Simulation summary

Crystal & Symmetry & Case & Functional & Remark & Result \\
\hline
Ta(NtBu)(NEt2)3 adsorbed on fluorinated monoclinic HfO2(-111), with 18.3 F per nm² & - & not dissociated, surface concentration 0.57E14 cm-2 & r2SCAN+rVV10 & not checked against measurements; the surface is metastable, as it has a lower form; a bond of the surface opens & ΔE$_{ads}$ (negative means binding) -1.71 eV \\
dissociative attachment process e + SiH$_2$Br$_2$ → Br + SiH$_2$Br⁻ in the gas phase & - & - & PBE0-D3(BJ)//ωB97X-D3(BJ) & not checked against measurements & 0 K thermochemical threshold energy 1.97 eV \\
the gas-phase abstraction Ta(CH3)3Cl2 + SiH3 → Ta(CH3)3Cl + SiH3Cl & - & - & ωB97X-D3(BJ) & - & transition-state entropy at 298 K and 1 bar (relative to the separated reactants, doublet path) -150.0 J/(mol K); zero-point contribution to the transition-state enthalpy (relative to the separated reactants, doublet path) 10.5 kJ/mol \\
Si(100)-(2×1), with one H on each dimer atom & - & C atom (in C9H17HfN2; bonded to 3 H and N; one of 4 alike) of the adsorbed product of the step Si-H* + HfCp(NMe2)3 → Si-Hf(C5H5)(NMe2)2* + HNMe2, coverage 0.85 per nm² & r2SCAN on r2SCAN+rVV10 geometries & the product may have lower forms & ground-state partial charge on C from Bader analysis 0.43 e; q$_{Bader}$(C) with the core hole (hole charge included) -0.72 e; screening electrons gained by the adsorbate with the core hole (Bader count, which overstates charge transfer) 0.16; range (max − min) of C 1s shifts over like atoms in the initial-state approximation 0.10 eV \\
gaseous Ga(OSiH3) & - & name: (siloxo)gallium & ωB97X-D3(BJ) & - & ZPE correction 0.781 eV; maximum harmonic vibrational wavenumber 2234 cm^-1 \\
Ir on Pt's site beside a vacancy of Se in free-standing monolayer 1T-PtSe2 & - & - & rev-vdW-DF2 & - & lowest-energy charge state for a mid-gap Fermi level 0.00 e \\
N vacancy in a stack of amorphous HfO$_2$ sandwiched between TaN(001) electrodes & - & 6-fold Ta-coordinated site in the electrode, 4.5 Å from interface 1, 8.0×10¹³ cm⁻² & PBEsol & one site in one model; only its sign was checked against measurements & electron barrier shift (positive for an increase in effective work function) 0.00 eV \\
gaseous Ga(OEt) & - & name: ethoxogallium & r2SCAN-D4//ωB97X-D3(BJ) & not checked against measurements & vertical ionization energy 8.96 eV; adiabatic IE 8.79 eV \\
gas-phase reaction Hf(N(CH3)2)4 → Hf(N(CH3)2)3(CH3N) + CH3 & - & - & rev-vdW-DF2//PBE0-D3(BJ) & not checked against measurements & reaction enthalpy Δ$_r$H at T = 298 K 323.5 kJ mol⁻¹ \\
SiMe3F adsorbed on bare α-Al2O3(0001) & - & not dissociated, surface concentration 0.73E14 cm-2 & r2SCAN+rVV10 & at best metastable, as a reacted form is lower in r2SCAN+rVV10 & surface preparation energy (distortion to the adsorption geometry) 0.26 eV; adsorbate preparation energy 0.15 eV; interaction term of the adsorption energy, with adsorbate and surface in their deformed geometries -1.80 eV; nonlocal correlation contribution to the adsorption energy (dispersion) -0.32 eV \\
NiSi & Pnma & free-standing 1.17 nm thick (010) film, 7 atomic layers & PBEsol on rescaled r2SCAN geometries & not checked against measurements & energy per atom relative to the bulk crystal at 0 K 0.270 eV/atom; excess energy per unit nominal surface area at 0 K 2.14 J/m² \\
gaseous PdBr2 & - & name: palladium dibromide & binary-encounter-Bethe (BEB) theory on Hartree-Fock orbitals with an ωB97M-V threshold & not checked against measurements; Hartree-Fock's electronic state may differ from DFT's & electron-impact TICS at 70 eV 12.8 Å²; electron-impact TICS at 100 eV 12.3 Å²; electron-impact TICS at 200 eV 9.66 Å²; electron-impact TICS at 500 eV 5.68 Å²; electron-impact TICS at 1000 eV 3.44 Å² \\
hydrogen interstitial (H_i) in a-In-Ga-Zn-O with In:Ga:Zn = 2:1:2 & - & 161-atom cell, configuration 7, Fermi energy at the conduction band edge, ½H$_2$ reference & HSE06 & a learned potential made the glass; the activation energy is too high, to judge by measurements & formation energy of the most stable site plus percolation barrier for migration, charge +1 0.05 eV \\
cubic wolfram (W) & #229 & substitutional Ni on the W site at the 1/2⟨111⟩ edge dislocation, dislocation with b = 1/2⟨111⟩ lying along ⟨112⟩ in the (110) slip plane, defect–image distance 7.7 Å along the line & RPBE on PBEsol geometries & the same calculation in r2SCAN missed its lab check & defect–dislocation interaction energy, with attraction counted as positive 1.68 eV \\
Mo native oxide, modeled as a-MoO$_3$ with 4.1 OH/nm² & - & reaction O-H* + HfCp2Me2 → O-Hf(C5H5)Me2* + CpH (HfCp2Me2 = bis(cyclopentadienyl)dimethylhafnium), in-plane cell area 1.46 nm² & optB88-vdW//r2SCAN+rVV10 & r2SCAN+rVV10 missed its lab check on barriers; from a constrained structure, not a true saddle; one patch of a glass that a learned potential made & energy barrier with respect to the adsorbed state 0.79 eV; ΔE$_{TS}$ (vs. separated reactants) -0.23 eV \\
Cd_Ga point defect in suspended monolayer GaS & - & - & HSE06 & a lower bound, as the guest's own compounds aren't counted; not checked against measurements & E$_{form}$ (neutral, Ga-rich, hcp Cd reservoir) 1.51 eV; E$_{form}$ (neutral, S-rich, hcp Cd reservoir) -0.04 eV \\
Mg_Mo defect 3.0 Å below the Mo(100) surface & - & - & BEEF-vdW on rescaled rev-vdW-DF2 geometries & the same calculation in rev-vdW-DF2 missed its lab check on pure metals; reference state: run without spin, though it may be magnetic & E$_{segr}$ from a like site at 4.6 Å depth to this site (negative if exothermic) -0.57 eV \\
bare TiSi$_2$(001) in the C54 phase & - & reaction HfCp(NMe2)3 → Hf(C5H5)(NMe2)2* + NMe2* (HfCp(NMe2)3 = (cyclopentadienyl)tris(dimethylamido)hafnium), in-plane cell area 1.57 nm² & optB88-vdW//r2SCAN+rVV10 & r2SCAN+rVV10 missed its lab check on barriers; a higher saddle may lie on the way; other bonds change too; the adsorbed molecule has a nearly broken bond; the slab has a lower form & energy barrier with respect to the adsorbed state 0.07 eV \\
polar orthorhombic (Pca21) ZrO2 with La on 6.25% of the cation sites and Ta on 6.25% of the cation sites & - & (001) film at -2% biaxial strain, one quasi-random Zr28La2Ta2O64 cell & r²SCAN & not checked against measurements & tr(ε^S)/3 (static, relative) 26.2; through-thickness static dielectric constant at fixed strain 29.4; average high-frequency dielectric constant ε$_∞$ 5.06; clamped static relative permittivity along a (long axis) 21.9; κ along b (static, fixed strain) 27.3; low-frequency dielectric constant along [001], the polar axis, at constant strain 29.4 \\
H$_3$PO$_4$-assisted hydrolysis of the Si–N bond in the silicon nitride cluster model Si(OH)$_3$-NH$_2$ in aqueous solution & - & 1 M etchant, 3 more waters treated explicitly, associative channel & r2SCAN-D4/SMD//B3LYP-D4 & this method missed its lab check; in ωB97M-V/SMD it lies below a neighboring minimum, so is no barrier from that side & G(TS2) − G(separated reactants) for H transfer at 25 °C -19.1 kJ mol⁻¹ \\
amorphous sp²-bonded BN & - & one H2 molecule, at one cell's bottleneck, in a ring of 9 B and 9 N atoms, centred 2.15 Å from the nearest atom of the undisturbed glass, closest contact H to N 1.96 Å, at the transition state & r2SCAN+rVV10 & the glass is a bond-switching model; for the intact gas, which may also react with the glass & largest harmonic wavenumber of the guest species with the host immobilized 4370 cm^-1; ω$_{harm}$ of the guest (2nd highest mode, fixed host) 790 cm^-1; 3rd highest harmonic frequency from the guest-only partial Hessian 430 cm^-1; ω$_{harm}$ of the guest (4th highest mode, fixed host) 370 cm^-1; ω$_{harm}$ of the guest (5th highest mode, fixed host) 310 cm^-1 \\
gas-phase reaction CH3CH2SH + Si(OH)3(Si(OH)3) → SiH(OH)3 + Si(OH)3(SCH2CH3) & - & second reactant: a molecular model of an oxygen vacancy, which is an Si-Si bond; surface modeled: silica & ωB97X-D3(BJ) & - & entropy of the singlet transition state relative to the separated reactants at 298 K and 1 bar -187.2 J/(mol K); ZPE contribution to ΔH‡ relative to the separated reactants on the singlet surface 4.2 kJ mol⁻¹ \\
vacant N site with S introduced at the defect near the boundary between Si$_3$N$_4$ and (001)-oriented Si & - & 0.1 Å from interface 1 on the Si side & TASK & one site in one model; one charge is only metastable; the same calculation in HSE06 missed its lab check & E(0/-1) − E$_V$, with E$_V$ of Si 1.12 eV \\
tetragonal barium titanium oxide & - & Mg$_{\mathrm{i}}$ center & r²SCAN & the perfect host is probably unstable at 0 K & shortest Mg–O bond length, q = +2 1.91 Å \\